DFT results

Compound  Space group  System  Method  Remark  Result
PH3 on hydroxylated β-Ga2O3(010) with 5.8 nm⁻² terminal and 5.8 nm⁻² bridging OH  -  coverage 0.73 per nm², intact  r2SCAN+rVV10  not checked against measurements  adsorbate binding energy Eb (more negative = stronger binding) -0.47 eV
Sn-substituted perovskite SrTiO3 (5 Sn on Ti sites per 8 formula units)  -  one quasi-random cell, stress-free, space group P1, pseudocubic axes a ≤ b ≤ c  DFT (PBEsol)  the same calculation in r2SCAN+rVV10 missed its lab check; the cell is polar, so this may be a frozen ferroelectric's response; omits the quantum motion that keeps real SrTiO3 non-polar  frequency of the a-polarised soft phonon 125 cm^-1; frequency of the soft mode polarized along b 226 cm^-1; soft-mode wavenumber along c 225 cm^-1; fraction of the a-axis ionic permittivity due to the soft mode 0.11; Δε_soft/ε_ion along b 0.08; soft-mode fraction of the ionic dielectric tensor component ε_ion,cc 0.12
cubic Sc2O3  Ia-3  C on Sc's site, on the 24d site with 6 O neighbours at a mean 2.12 Å  r2SCAN with HSE06 band edges  this method missed its lab check  most positive stable charge 1 e; lowest stable defect charge state -1 e
an isolated pair of neutral Al and Cr atoms  -  lowest electronic state found, positive if the Cr end is positive  scalar-relativistic r2SCAN  -  dipole moment at a separation of 0.45 Å 4.81 D; dipole moment at a separation of 0.5 Å 4.17 D; dipole moment at a separation of 0.6 Å 2.75 D; dipole moment at a separation of 0.7 Å 1.50 D; dipole moment at a separation of 0.8 Å 1.09 D; dipole moment at a separation of 0.9 Å 1.88 D
anatase-phase TiO2 with 1 Ti replaced by Sc and 1 O replaced by Cl in a cell of 8 formula units  -  lowest arrangement found, stress-free, space group P1  r2SCAN+rVV10  not checked against measurements  average bond length dav of Ti 1.942 Å; ECN of Ti 5.5; average bond length dav of Sc 2.089 Å; ECN of Sc 5.8
hexagonal LaPdCd  P-62m  -  DFT (r2SCAN)  -  a 7.765 Å; lattice constant c 4.123 Å
CH3NH2* → CH3NH* + H* on Cu(111)  -  -  harmonic transition-state theory on optB88-vdW//rev-vdW-DF2  the same calculation in rev-vdW-DF2 missed its lab check on barriers  log10 k_fwd (s⁻¹) at 200 °C -2.4; log10 k_fwd (s⁻¹) at 300 °C 0.3; log10 k_fwd (s⁻¹) at 400 °C 2.2; log10(k_rev/s⁻¹) at 300 °C, per site at unit coverages 5.2; log₁₀ of the surface reaction probability per collision from the gas phase at 300 °C -9.1
gas-phase electron-impact dissociative ionization e + HfF(OH)2 → Hf(OH)2⁺ + F + 2e  -  -  ωB97M-V//ωB97X-D3(BJ)  not checked against measurements  thermodynamic energy threshold E_thr at 0 K 13.23 eV
H-capped silicon (100)-(2×1) surface, one H on each atom of the dimers  -  full inhibitor layer of aniline (bound by aniline → C6H6N* + H*, opening a bond of the surface), 1.18 nm² cell, 3.4 molecules per nm²  HSE06-D3(BJ)//r2SCAN+rVV10  r2SCAN+rVV10 missed its lab check on layers' densities and losses; this layer may not form  reaction energy per molecule, averaged over the layer -0.70 eV; ΔE_rxn for re-adsorbing the most weakly bound molecule -0.61 eV
amorphous InGaZnO_x (In/Ga/Zn molar ratio 1/3/2)  -  Zn atom (neighbours O at 1.96, 1.98 and 2.06 Å; H at 1.67 Å; nearest metal In at 2.92 Å; 1.67 Å from the defect) at interstitial H (charge -1; as H on metal; nearest metals Zn at 1.7 Å, In at 1.8 Å, Ga at 2.8 Å, In at 3.2 Å and Zn at 3.2 Å)  HSE06 ΔSCF on r2SCAN geometries  not checked against measurements; a learned potential made the glass; the structure isn't a minimum in HSE06; usually not the lowest form at this charge; without the cell's charged background, about 0.2 eV higher per unit of positive charge  Zn 2p XPS binding energy shift vs. the mean over Zn atoms in the defect-free film 0.19 eV
monoclinic (P21/c) HfO2 with Y on 12.5% and Ce on 6.25% of cation sites and compensating vacancies on 3.12% of O sites  -  stress-free, one quasi-random Hf26Y4Ce2O62 cell  DFT (PBEsol)  -  mean strain-clamped static permittivity, electronic plus ionic 18.8; lowest eigenvalue of the clamped static dielectric tensor 16.9; intermediate principal low-frequency dielectric constant at constant strain, ionic plus electronic 18.8; largest principal static dielectric constant at fixed strain 20.8
gaseous GeFI3  -  name: fluorotriiodogermane  binary-encounter-Bethe (BEB) theory on Hartree-Fock orbitals with an ωB97M-V threshold  not checked against measurements  total EI cross section (10 eV) 0.0296 Å²; total EI cross section (12 eV) 1.24 Å²; total EI cross section (15 eV) 4.49 Å²; total EI cross section (20 eV) 9.03 Å²; total EI cross section (30 eV) 14.4 Å²; total EI cross section (50 eV) 17.7 Å²
the reaction CH3C(CH3)O* + O* → CH3C(CH2)O* + OH* on Ru(0001)  -  -  harmonic transition-state theory on RPBE//rev-vdW-DF2  the barrier may be too low, as DFT didn't follow the whole path  log10 k_fwd (s⁻¹ per site, unit coverages) at 200 °C 6.1; log10 k_fwd (s⁻¹ per site, unit coverages) at 300 °C 7.4; log10 k_fwd (s⁻¹ per site, unit coverages) at 400 °C 8.3; log10(k_rev/s⁻¹) at 300 °C, per site at unit coverages 8.6
amorphous TiO2 with 4.1 OH per 100 Å² of surface  -  reaction AcOH → OAc* + H* (by O-H scission; AcOH = acetic acid), 1.46 nm² cell  rev-vdW-DF2//r2SCAN+rVV10  not checked against measurements; one patch of a glass that a learned potential made  reaction energy with the products still adsorbed, referenced to the separated reactants -1.04 eV
atomic Cl adsorbed on Si-terminated MnP-type RhSi(011) (axes b < a < c)  -  -  detailed balance with unit sticking on optB88-vdW//rev-vdW-DF2  the same calculation in rev-vdW-DF2 missed its lab check on binding energies  log10(kd/s⁻¹) for desorption at 200 °C -24.2; log10(kd/s⁻¹) for desorption at 300 °C -17.5; log10(kd/s⁻¹) for desorption at 400 °C -12.8
non-crystalline InGaZnO4  -  one He atom, at one cell's bottleneck, in a ring of 1 Ga, 1 In, 2 Zn and 4 O atoms, centred 1.58 Å from the nearest atom of the undisturbed glass, closest contact He to Zn 1.85 Å  r2SCAN+rVV10  a learned potential made the glass  jump distance 4.6 Å; net displacement of the most displaced host atom in the barrier-crossing event 0.5 Å; ΔE‡ for that one hop from the shallower to the deeper site (coarser settings) 0.89 eV; activation energy for that single hop out of the deeper well (coarser computational settings) 1.12 eV
cluster of 6 Co atoms on the clean (100) surface of distorted cubic TaN  -  unreacted with the surface  RPBE  the same calculation in r2SCAN+rVV10 missed its lab check; a soft, vacancy-free slab, unlike the real crystal; the flat form isn't level  energy of the heaped or upright form less the flat-lying form -0.14 eV
amorphous Si3N4 with NH2 and NH surface densities of 4.3 and 4.3 nm⁻²  -  etch step (*N)Si(OH)3 + H2O(g) → *NH + Si(OH)4(g) (H2O breaking the last Si-N back bond; once the site has reacted with 2 H2O), at the Si that starts bonded to O at 1.62, O at 1.64, O at 1.64 and N at 1.75 Å, whose 1.75 Å bond breaks, 1.16 nm² cell  HSE06-D3(BJ)//r2SCAN+rVV10  one patch of a glass that a learned potential made; one site of one small amorphous model; the surface is metastable, as it has a lower form  theoretical pre-reaction bandgap of the thin slab with surface states 4.82 eV; E_HOMO (slab, before reaction, vs. vacuum) -5.97 eV; lowest unoccupied orbital energy of the initial slab on the absolute vacuum scale -1.15 eV; theoretical energy gap Eg of the thin slab with its surface states at the transition state 4.66 eV
α-cristobalite SiO2(101) with 4.9 single silanols per nm²  -  O atom (in H5HfO3Si; bonded to H and Hf; accepting an H bond from O; one of 2 alike) of the adsorbed product of the step Hf-O-H* + SiH3(NiPr2) → Hf-O-SiH3* + HNiPr2 (earlier: HfCl4 binds at O-H and loses Cl as HCl, then H2O replaces the grafted group's Cl with OH, releasing HCl (three times)), coverage 0.61 per nm²  HSE06 ΔSCF on r2SCAN+rVV10 geometries  not checked against measurements; the product may have lower forms  O 1s CLS relative to O coordinated to 2 H in an isolated H2O molecule -2.23 eV
HfZrO4  Pc  W on Hf's site, net spin 3 μB at charge -1 and 2 μB at charge -2  DD-r2SCAN  one charge is never the lowest (negative U); such values missed their lab check  vertical photoionization energy for electron emission from charge state -2 2.07 eV
Ru on Ir's site in amorphous Ir45Ta55  -  mean over sites  PBEsol on r2SCAN geometries  not checked against measurements; a learned potential made the glass; only 2 sites gave a value  E_sub with μ_Ru and μ_Ir set to the bulk elements 0.50 eV
amorphous InGaZnO_x (In/Ga/Zn molar ratio 1/3/6)  -  In atom (bonded to 4 O and 1 H; to 5 O without the defect; 1.92 Å from the defect) at an O vacancy holding one H (charge +1; as H on metal; the missing O was bonded to 1 In and 2 Zn; nearest metals Zn at 1.9 Å, In at 2.1 Å, Zn at 2.4 Å, Zn at 3.0 Å and Zn at 3.0 Å)  DFT (r2SCAN)  not checked against measurements; a learned potential made the glass; without the cell's charged background, about 0.2 eV higher per unit of positive charge; with the core hole its sign may differ  initial-state In 1s core-level shift (CLS) from the mean In binding energy in the defect-free film 0.67 eV; initial-state In 1s core-level binding energy shift relative to the same atom in the defect-free structure 0.55 eV
cubic LiPtGa2  Fm-3m  averaged over orientations, single crystal with fully diffuse surfaces  RPBE + a Boltzmann size-effect model  not checked against measurements; its bulk resistivity comes from a calculation that missed its lab check  ρ_film (5 nm, 295 K) 21.7 μΩ-cm; ρ_film (10 nm, 295 K) 16.5 μΩ-cm; ρ_film (20 nm, 295 K) 13.7 μΩ-cm; ρ_film (50 nm, 295 K) 12.0 μΩ-cm
Al at the fcc Ir Σ5 (310)[001] symmetric tilt GB  -  substituting on the most open Ir site, one solute atom per 0.94 nm²  DFT (r2SCAN)  this method missed its lab check  solute binding energy relative to a substitutional site in bulk Ir, negative if bound 0.01 eV